DFT results

FeSe (iron monoselenide), two-dimensional structure, isotropic in-plane strain of +1.5% by MACE-MPA-0 (machine-learned potential) -> strain energy 2.554 meV per atom, average in-plane stress (tensile positive) 0.799 N/m
NiSi2 (Fm-3m), -1% biaxial strain in the (001) plane by PET-MAD-S 1.6 (machine-learned potential) -> strain energy 2.326 meV per atom, average in-plane stress (tensile positive) -2.869 GPa
CoNiSi<sub>2</sub> (P2<sub>1</sub>), -3.6% [100] uniaxial strain by PET-OMAD-S (machine-learned potential) -> strain energy 11.44 meV per atom, uniaxial stress (tension positive) -9.876 GPa
CuAu-ordered AlGaN2 (P-4m2), +2% biaxial strain in the (001) plane by DFT-LDA -> strain energy 6.741 meV per atom, average in-plane stress (tensile positive) 4.976 GPa
ordered CsCl<sub>0.5</sub>Br<sub>0.5</sub> (P4/mmm), +3.6% (001) biaxial strain by r2SCAN meta-GGA -> strain energy 10.45 meV per atom, average in-plane stress (tensile positive) 1.219 GPa
AlCaLaO<sub>4</sub> (I4mm), +1% (110) biaxial strain by GGA-PBE -> strain energy 2.082 meV per atom, average in-plane stress (tensile positive) 2.899 GPa
ordered Ge<sub>0.75</sub>Si<sub>0.25</sub>O<sub>2</sub> (R-3), -1% (10-10) biaxial strain by r2SCAN meta-GGA -> strain energy 3.586 meV per atom, average in-plane stress (tensile positive) -6.470 GPa
ordered Cd<sub>0.375</sub>Zn<sub>0.625</sub>S<sub>0.625</sub>Se<sub>0.375</sub> (Cm), -0.8% [010] uniaxial strain by SevenNet-0 (machine-learned potential) -> strain energy 0.267 meV per atom, uniaxial stress (tension positive) -0.453 GPa
C15 Mo<sub>2</sub>Zr (Fd-3m), -0.8% [110] uniaxial strain by PET-OMAD-S (machine-learned potential) -> strain energy 0.443 meV per atom, uniaxial stress (tension positive) -0.979 GPa
ordered ZnGa<sub>0.5</sub>Al<sub>1.5</sub>O<sub>4</sub> (Cm), -3% [001] uniaxial strain by GGA-PBE -> strain energy 4.825 meV per atom, uniaxial stress (tension positive) -4.817 GPa
N<sub>7</sub>NbZr<sub>6</sub> (R-3m), -1% (0001) biaxial strain by MACE-MPA-0 (machine-learned potential) -> strain energy 2.862 meV per atom, average in-plane stress (tensile positive) -3.833 GPa
YCu4Al8 (I4/mmm), -1.5% uniaxial strain along [110] by PET-OMAD-S (machine-learned potential) -> strain energy 1.513 meV per atom, uniaxial stress (tension positive) -2.235 GPa
TlGaTe<sub>2</sub> (thallium gallium ditelluride), two-dimensional structure, uniaxial ΔL/L<sub>0</sub> = +0.75% along the in-plane direction orthogonal to a shortest lattice vector by PET-OMat-S+D3(BJ) (machine-learned potential) -> strain energy 0.282 meV per atom, 2D uniaxial stress σ (positive in tension) 0.303 N/m
L12 FePd<sub>3</sub>, +2.4% (001) biaxial strain by PET-OMat-S (machine-learned potential) -> strain energy 8.368 meV per atom, average in-plane stress (tensile positive) 3.614 GPa
BiMn<sub>2</sub>O<sub>6</sub>Sc (R3), -1.6% (0001) biaxial strain by MACE-MPA-0 (machine-learned potential) -> strain energy 5.319 meV per atom, average in-plane stress (tensile positive) -4.368 GPa
alpha-Ti (P63/mmc), +1% biaxial strain in the (0001) plane, other dimensions held by MEAM (force field) -> strain energy 2.795 meV per atom, average in-plane stress (tensile positive) 2.521 GPa
AlAsGa<sub>2</sub>Sb<sub>2</sub> (Imm2), [001]–[100] shear strain: +1.5% by optB88-vdW -> strain energy 0.759 meV per atom, shear stress 0.572 GPa
O<sub>4</sub>RuW (Cmmm), -2% (010) biaxial strain by PET-MAD-S 1.6 (machine-learned potential) -> strain energy 16.68 meV per atom, average in-plane stress (tensile positive) -13.03 GPa
TaNb3O8 (Cmmm), +3.6% shear strain between [010] and [100] by GGA-PBEsol -> strain energy 2.026 meV per atom, shear stress 1.562 GPa
SnGe3 (P3m1), -1.2% uniaxial strain along [0001] by PET-OMAD-S (machine-learned potential) -> strain energy 1.063 meV per atom, uniaxial stress (tension positive) -1.123 GPa
Ba<sub>2</sub>O<sub>9</sub>SrTi<sub>3</sub> (P4/mmm), -4.5% [100] uniaxial strain, lateral dimensions fixed by rigid-ion Morse (force field) -> strain energy 21.69 meV per atom, uniaxial stress (tension positive) -13.27 GPa
SnGe3Se2Te2 (Pm), -3% biaxial strain in the (001) plane, other dimensions held by rev-vdW-DF2 -> strain energy 18.20 meV per atom, average in-plane stress (tensile positive) -3.880 GPa
ordered W<sub>0.5</sub>Mo<sub>0.5</sub>S<sub>2</sub> (P-6m2), +1% (0001) biaxial strain by GFN1-xTB (tight binding) (remark: doubtful: it relaxed to a cell whose proportions differ from the given one's by over 8%) -> strain energy 2.252 meV per atom, average in-plane stress (tensile positive) 2.059 GPa
BiN<sub>4</sub>NbZn<sub>2</sub> (Pm), +0.75% (010) biaxial strain by PET-OMAD-S (machine-learned potential) -> strain energy 1.128 meV per atom, average in-plane stress (tensile positive) 1.769 GPa